Calculated properties

Ba10O(PO4)6 in P-6 / r²SCAN / cell volume per atom 17.1 Å³ per atom
Ba$_2$(SO$_4$)$_2$·H$_2$O in No. 144 / HSEsol / cell volume per atom 14.1 Å³ per atom
In$_2$GaN$_3$ in No. 36 / r2SCANh / cell volume per atom 13.9 Å³ per atom
Ti$_{24}$Nb$_2$O$_{53}$ in No. 5 / r2SCAN+U / cell volume per atom 11.4 Å³ per atom
IrCu$_2$Zn in No. 63 / r²SCAN / cell volume per atom 12.6 Å³ per atom
ZnFe5O9 in P21/c / r2SCAN+U / cell volume per atom 10.1 Å³ per atom
Ag$_7$V$_8$O$_{24}$ in No. 3 / r²SCAN / cell volume per atom 14.6 Å³ per atom
RbScSnO$_4$ in No. 6 / r²SCAN / cell volume per atom 16.8 Å³ per atom